At the r2SCAN-D4//ωB97X-D3(BJ) level, gaseous SiMeF (name: fluoro(methyl)silicon) (remark: not checked against measurements) shows a vertical ionization energy of 8.83 eV, an adiabatic ionization energy of 8.53 eV, a vertical electron affinity of 0.47 eV and an anion vertical detachment energy of 0.69 eV.
According to CCSD(T)//ωB97X-D3(BJ), gaseous InH2(NEt2) (name: (diethylamido)dihydridoindium) (remark: not checked against measurements) has a vertical ionization energy of 7.85 eV, an adiabatic ionization energy of 7.26 eV, an adiabatic electron affinity of 0.46 eV and an anion vertical detachment energy of 1.16 eV.
According to PBE0-D3(BJ)//ωB97X-D3(BJ), gaseous OEt (name: ethoxyl radical) (remark: not checked against measurements; a structure keeps a stray imaginary mode) has a vertical ionization energy of 10.23 eV, an adiabatic ionization energy (the cation is rearranged) of 6.41 eV and a vertical electron affinity of 1.29 eV.
According to r2SCAN-D4//ωB97X-D3(BJ), gaseous Y(MeCp) (name: (methylcyclopentadienyl)yttrium) (remark: not checked against measurements; a ground state's spin is unsure) has a vertical ionization energy of 5.07 eV, an adiabatic ionization energy of 5.01 eV, a vertical electron affinity of 0.81 eV and an adiabatic electron affinity of 0.89 eV.
At the r2SCAN-D4//ωB97X-D3(BJ) level, gaseous Mo(CO)5(PMe3) (name: pentacarbonyl(trimethylphosphine)molybdenum) (remark: not checked against measurements) shows a vertical ionization energy of 7.85 eV and an adiabatic ionization energy of 7.61 eV.
According to PBE0-D3(BJ)//ωB97X-D3(BJ), gaseous Ti(OEt) (name: ethoxotitanium) (remark: not checked against measurements; a ground state's spin is unsure) has a vertical ionization energy of 6.23 eV, an adiabatic ionization energy of 6.03 eV, a vertical electron affinity of 0.56 eV and an adiabatic electron affinity of 0.61 eV.
According to CCSD(T)//ωB97X-D3(BJ), gaseous SiMe2(tBu) (name: (tert-butyl)dimethylsilicon) (remark: not checked against measurements) has a vertical ionization energy of 7.10 eV, an adiabatic ionization energy of 6.12 eV, a vertical electron affinity of 0.44 eV and an anion vertical detachment energy of 1.55 eV.
According to ωB97M-V//ωB97X-D3(BJ), gaseous Ir(NO) (name: nitrosyliridium) (remark: not checked against measurements; unsure, as CCSD(T) disagrees; the double hybrid and the other functionals disagree; includes a large, rough spin-orbit shift) has a vertical ionization energy of 8.05 eV and an adiabatic ionization energy of 7.89 eV.